Compound; Case; Method; Remark; d_NN(B–N) [Å]; B–N stretching force constant for the nearest N atom [eV/Å²]; Boron–nitrogen separation for the 2nd through 4th closest neighboring nitrogen atoms [Å]; Radial force constant k_r between B and each of the 2nd to 4th closest neighbouring N atoms [eV/Å²]
α-GaN; boron at the gallium position, neutral; PBEsol; from a small supercell, whose images affect the defect strongly; 1.66; 2.6; 1.67; 1.7